We ran r2SCAN on Ba2EuMoO6 (Fm-3m) and found that its minimum molybdenum–oxygen bond distance d<sub>min</sub> is 1.94 Å, its minimum europium–oxygen bond distance d<sub>min</sub> is 2.32 Å and its minimum barium–oxygen bond distance d<sub>min</sub> is 3.02 Å.

When gruzdevite (Cu<sub>6</sub>Hg<sub>3</sub>Sb<sub>4</sub>S<sub>12</sub>) is calculated with r2SCAN, the minimum copper–sulfur bond distance d<sub>min</sub> is 2.28 Å, the minimum antimony–sulfur bond distance d<sub>min</sub> is 2.45 Å and the minimum mercury–sulfur bond distance d<sub>min</sub> is 2.55 Å.

When B27 hafnium monoboride is calculated with r2SCAN, the bulk modulus B is 204 GPa.

When Ta8Nb2Al (P-1) is calculated with r2SCAN, the plasma frequency is 3.97 eV, the rms electron group velocity at E<sub>F</sub> is 3.16 ×10⁵ m/s, the product of resistivity and mean free path is 10.8 ×10⁻¹⁶ Ω m², the ω<sub>p</sub>,min is 3.55 eV, the largest principal plasma frequency is 4.21 eV and the electrical resistivity times electron mean free path (ρ·λ) for transport along the best axis is 9.86 ×10⁻¹⁶ Ω m².

When Sc<sub>6</sub>CoGa<sub>2</sub> (P-62m, #189) is calculated with r2SCAN, the imaginary part of the interband dielectric function at 0.5 eV is 44, the imaginary part of the interband dielectric function at 0.75 eV is 27, the imaginary part of the interband dielectric function at 1 eV is 26, the imaginary part of the interband dielectric function at 1.25 eV is 25, the imaginary part of the interband dielectric function at 1.5 eV is 20 and the imaginary part of the interband dielectric function at 2 eV is 16.

We ran HSE06 on AcSiI (P-3m1, #164) and found that its bandgap calculated with spin–orbit coupling (SOC) is 0.00 eV.

We ran r2SCAN on KY2AgS4 (Cmcm) and found that its energy offset between the first and second valence bands is 0.08 eV.

When Ti6InBi (Amm2) is calculated with r2SCAN, the Ti 3d orbital occupancy per atom is 3.0, the normalized first moment of the occupied Ti 3d projected density of states about E<sub>F</sub> is -1.21 eV, the In 5s orbital occupancy per atom is 1.2, the normalized first moment of the occupied In 5s projected density of states about E<sub>F</sub> is -6.31 eV, the In 5p orbital occupancy per atom is 2.9 and the normalized first moment of the occupied In 5p projected density of states about E<sub>F</sub> is -2.35 eV.